Compound & Space group & Theory & Result \\
\hline
AgCuPbSiTe₄ & No. 82 & OFR2 & mean electron effective mass 1.03 m_e \\
NaAgZnSnS4 & I-4 & r2SCAN+D3(BJ)+SOC & formation energy -0.77 eV/atom \\